First-principles data

| compound | space group | system | method | DOS within ~0.4 eV of E_F [states/eV per atom] | electron spin polarization in an energy window around E_F [%] | net spin magnetization integrated over the cell [μB] | largest single-site spin moment (m_max) [μB] |
|---|---|---|---|---|---|---|---|
| Ge7C | Pmm2 | Mn substituting for Ge (site 1 of 5), 1 in 56 | r2SCAN+rVV10 | 0.084 | 21.47 | 3.4 | 3.700 |